When Cs<sub>2</sub>Rb<sub>2</sub>Sb<sub>2</sub>O<sub>5</sub> (No. 8) is calculated with r²SCAN+rVV10, the hole mass 16° off the a-axis is 2.5 m0, the m<sub>h</sub>* along b is 5.1 m0 and the hole effective mass at 16° from the normal to the ab plane is 5.8 m0. When Pb<sub>2</sub>PtF<sub>8</sub> (No. 12) is calculated with r²SCAN shifted to the HSE06 gap, the direct absorption onset at α = 1 μm⁻¹ is 3.69 eV, the calculated onset–gap separation (E<sub>onset</sub> − E<sub>gap</sub>) is 0.32 eV, the direct absorption onset at α = 10 μm⁻¹ is 4.45 eV, the direct absorption coefficient at 589 nm is 0.00 per μm and the theoretical maximum power conversion efficiency of a 0.5 μm thick solar cell from direct absorption is 0.6 %.